DFT results

[DFT (r2SCAN)] BaCrNiAs2 [I-4m2], ε_biax = +3.6% in the (100) plane (remark: doubtful): volume = 22.2 Å³/atom
[DFT (r2SCAN)] InGa5P5Sb [P3m1], +2.4% biaxial strain in the (0001) plane, other dimensions held: energy relative to the unstrained cell = 14.13 meV/atom, mean in-plane stress, positive in tension = 3.965 GPa
[DFT (r2SCAN)] AgIn2BiS2 [I-4m2]: density of states within about 0.2 eV of the Fermi level = 0.110 states/eV per atom
[DFT (LDA)] Ti3Zn2Ge [P4/mmm]: magnetic moment = 0.00 μB/atom
[rVV10] Sn3SSe5 [R3]: shear modulus (Hill average) = 17.25 GPa, Young's modulus (Hill average) = 44.45 GPa, elastic constant C11 = 94.94 GPa, elastic constant C12 = 28.71 GPa, elastic constant C13 = 20.33 GPa
[DFT-PBEsol] Sr3Co2O6 [I4/mmm]: density of states within about 0.4 eV of the Fermi level = 0.621 states/eV per atom, spin polarisation near the Fermi level = -47.11 %, shear modulus (Hill average) = 69.01 GPa, Young's modulus (Hill average) = 174.9 GPa, elastic constant C11 = 219.9 GPa, elastic constant C12 = 98.74 GPa
[r²SCAN+SOC] RhPd [P4/mmm]: density of states within about 0.2 eV of the Fermi level = 1.623 states/eV per atom
[TM] YTaC2 [R-3m]: density of states within about 0.2 eV of the Fermi level = 0.168 states/eV per atom, mean Fermi velocity = 5.359 10⁵ m/s
[DFT-PBEsol] BaSrPBr [R3m]: formation energy = -1.62 eV/atom
[DFT-PBEsol] Sc3LiAl2 [P4/mmm]: volume = 19.4 Å³/atom
[r²SCAN+D3(BJ)] Sb2S2Te [R-3m], -0.75% biaxial strain in the (0001) plane: energy relative to the unstrained cell = 0.959 meV/atom, mean in-plane stress, positive in tension = -0.749 GPa
[DFT (r2SCAN)] RuTiAl [I4mm]: density of states within about 0.2 eV of the Fermi level = 0.359 states/eV per atom, mean Fermi velocity = 2.797 10⁵ m/s, spin polarisation near the Fermi level = 36.05 %, largest spin moment on one atom = 0.633 μB
[hybrid DFT (HSE06)] spinel CdIn2O4 [Fd-3m], -1% uniaxial strain along [001]: density = 6.965 g/cm³, mean distance to the nearest neighbour = 2.178 Å, shortest distance from Cd to its first shell of neighbours = 2.199 Å, longest distance from Cd to its first shell of neighbours = 2.199 Å, mean transverse strain = 0.394 % [observed: unstrained CdIn2O4 (spinel, Fd-3m): density = 6.92 g/cm³ (powder)]
[MACE-MPA-0 (machine-learned potential)] La2YNi2 [Cmmm]: formation energy = -0.26 eV/atom
[DFT (r2SCAN)] CdAl4As4S [R3m], ε_biax = -1% in the (10-10) plane: energy relative to the unstrained cell = 2.114 meV/atom, mean in-plane stress, positive in tension = -1.469 GPa
[hybrid DFT (HSE06)] Ag2CdSiSe2S2 [Pc]: formation energy = -0.53 eV/atom